HfTiO4 [P-3m1], on the lattice of HfSiO4
functional: PBE
hole effective mass mh* harmonically averaged over directions: 1.387 m₀

Na2Pb2Cl3I3 [P-4m2], pressure: 0.5 GPa
functional: PBEsol+D3(BJ)
hole effective mass mh* harmonically averaged over directions: 0.600 m₀